- InSb-IV(010) (Cmcm): r²SCAN+rVV10 surface energy per unit area 0.44 J/m2
- Li₂HfPt₂Au(110) (P4/mmm): DFT (r2SCAN) surface energy per unit area 1.19 J/m2
- In₃Ga₃As₂P₄(107) (I4̄2d): DFT (r2SCAN) surface energy per unit area 0.80 J/m2
- ScGa₇P₈(110) (F4̄3m): DFT (r2SCAN) surface energy per unit area 0.85 J/m2